Computed values

* GeNb2O6 (space group C2/c): hybrid DFT (HSE06) theoretical VBM–CBM gap 2.7 eV
* rhombohedral Sc3Zr2N4 (space group #166): isotropic Eliashberg theory in r²SCAN superconducting Tc within the isotropic approximation to Eliashberg theory 0.5 K
* Ca2InGa2Si3O12F (space group P21/m): DFT (r2SCAN) electron DOS mass 0.45 m0, hole DOS mass 4.31 m0, minimum CB to CB+1 separation ΔE_min around the CBM 1.47 eV, lightest principal electron mass 0.42 m0, largest principal value of the conduction-band effective mass tensor 0.52 m0, energy separation between the CBM and the opposite-spin conduction band edge 0.00 eV
* C14H3F4 (space group P-6): r²SCAN, from the optical spectrum plasma frequency ωp of the free electrons 3.23 eV
* tetragonal BaCu2O4 (space group #88): r²SCAN+U compression modulus 113 GPa
* Ni6SiO8 (space group Fm-3m): r²SCAN+U E_form -1.6 eV/atom
* orthorhombic Li2GaGeO3N (space group #31): hybrid DFT (HSE06) volume 11 Å^3/atom
* tetragonal Mg4Te3I2 (space group #119): r²SCAN+rVV10 volume 36 Å^3/atom
* RaPo (space group Fm-3m), (100) surface: r²SCAN+rVV10 ionization potential 4.3 eV
* orthorhombic AcFeO3 (space group #74): DFT (r2SCAN) largest atom-resolved magnetic moment 3.79 μ_B, magnetic polarization J 0.00 T, E(lowest non-FM order) − E(FM) -337 meV per magnetic atom
* monoclinic K5V10O27F (space group #6): DFT (r2SCAN) compression modulus 37 GPa
* orthorhombic NiAl3 (space group #62): DFT (r2SCAN) E_form -0.4 eV/atom; vs experiment: formation enthalpy = -36 kcal/mol (orthorhombic, 298 K)
* Nd(OH)3 (space group P63/m): HSE06 with spin-orbit coupling where it matters (remark: without spin-orbit coupling) average electron effective mass 0.59 m0
* ZnGaAl2 (space group P4/mmm): r²SCAN+rVV10 mass per unit volume 5.00 g/cm³, E_hull (compound itself excluded from the hull) 73 meV per atom, atomization energy per atom 2.98 eV/atom, electronic density of states at the Fermi level N(EF) 0.32 per eV per atom
* perovskite CaRuO3: DFT (r2SCAN) G-modulus 83 GPa, Young's modulus (Y) 219 GPa
* PbMgSc4S8 (space group F-43m): r²SCAN, without spin-orbit coupling, over all directions average electron effective mass 0.76 m0
* BaMgPd2O6 (space group P-31m): hybrid DFT (HSE06) theoretical VBM–CBM gap 3.5 eV
* tetragonal Nb5As4 (space group #87): DFT (r2SCAN) G-modulus 67 GPa, Young's modulus (Y) 169 GPa
* tetragonal Pd5Zn2 (space group #139), spin-orbit: if heavy: phonons alone in r²SCAN, at 300 K phonon-limited electrical resistivity at 300 K (r2SCAN, including any spin-orbit correction) 3.78 uOhm cm, r2SCAN electron mean free path at 300 K, including any spin-orbit correction 29.4 nm
* trigonal MgCdS2 (space group #156), temperature: 300: r²SCAN+rVV10 r2SCAN BTE lattice thermal conductivity along c at 300 K 5.00 W/m-K
* NaYSi2O (space group R-3m): DFT (r2SCAN) theoretical smallest direct gap 0.57 eV
* NbSiO4 (space group I41/amd), (100) surface: DFT (r2SCAN) surface energy per unit area 0.8 J m⁻²
* tetragonal Dy2Ni2Pb (space group #127): DFT (PBEsol) (remark: 4f moments left out) magnetic moment 0.0 μB per atom
* La3Au3BiSb3 (space group R3c), temperature: 300: Boltzmann equation in PET-MAD, on a structure that the potential relaxed and DFT didn't κC/(κP + κC) at 300 K (phonon BTE, ML potential) 12.30 %, τ_4ph⁻¹/τ_tot⁻¹ for heat-carrying phonons at T = 300 K (machine-learned potential, Boltzmann equation) 8.1 %, Λ at κ_cum/κL = 0.5 (MLP-based phonon BTE, 300 K) 40.7 nm, lattice thermal conductivity along the a axis at 300 K from the Boltzmann transport equation with a machine learning interatomic potential 0.95 W/m-K, phononic thermal conductivity κph parallel to the crystallographic b axis at 300 K from the BTE with a machine learning potential (MLP) 0.95 W/m-K, phonon thermal conductivity along the c axis at 300 K from the BTE with an ML potential 1.07 W/m-K